First-principles data

With RPBE ΔSCF on r2SCAN+rVV10 geometries, we obtain for a surface W atom (bonded to 10 W, and to 2 C of the adsorbate; 0.2 Å above the adsorbate-free surface's top heavy atom; one of 2 alike) beside intact adsorbed MgCp2 on clean (110) surface of tungsten (coverage 0.88 × 10¹⁴ cm⁻²) (remark: its lab check passed, but had no case like this; partly dissociated, with a bond stretched by over 18%) a BE(W 4f7/2) relative to the Fermi edge with single-line experimental calibration of 31.31 eV and a W 4f7/2 BE shift from the substrate signal of -0.08 eV.